{"formula": "melt-quenched amorphous InGaZnO4 (quench rate 270 K/ps)", "case": "In atom (bonded to 6 O at 2.12 to 2.44 Å), defect-free, melt-quenched sample 4", "xc": "r²SCAN", "remark": "such values missed their lab check, which had only other elements; a learned potential made the glass", "quadrupole coupling C_Q of ¹¹⁵In [MHz]": 220, "field-gradient asymmetry η": 0.65}